Calculated properties

compound & symmetry & method & absorption cross section per unit volume of a small sphere in water from 400 to 700 nm [μm²/μm³] & absorption cross section per unit volume of a small sphere in water from 700 to 1350 nm [μm²/μm³] \\
\hline
ordered SrSn0.5Ge0.5 & P21/m & DFT (r2SCAN) & 10 & 5.2 \\
MgIn8Ga6 & R-3 & DFT (r2SCAN) & 7.6 & 2.1 \\
Pd8Al2Sb & Imm2 & DFT (r2SCAN) & 20 & 6.2 \\
SrCuAuGe2 & I-4m2 & DFT (r2SCAN) & 16 & 11 \\
Mg4InSn & P4/mmm & DFT (r2SCAN) & 5.8 & 9.4 \\
TaRuCu2 & I4/mmm & DFT (r2SCAN) & 7.2 & 3.4 \\
HfFeCo2B & P4/mmm & DFT (r2SCAN) & 9.6 & 3.6 \\
LaZrIn2 & P4/mmm & DFT (r2SCAN) & 15 & 5.2 \\
ThIrIn5 & P4/mmm & DFT (r2SCAN) & 15 & 6.2 \\
ScAu6In & C2/m & DFT (r2SCAN) & 15 & 3.4 \\
La2Ni2Ge3 & Cmcm & DFT (r2SCAN) & 14 & 5.2 \\
Ti3Ni2In3 & P-62m & DFT (r2SCAN) & 14 & 4.1 \\
CaLa2Zn4Si4 & Immm & DFT (r2SCAN) & 11 & 4.7 \\
SrMg2Pd & Cmcm & DFT (r2SCAN) & 34 & 4.3 \\
SrGaSn2 & C2/c & DFT (r2SCAN) & 12 & 4.3 \\
Sr2CaLaO4 & P2/m & DFT (r2SCAN) & 7.1 & 44 \\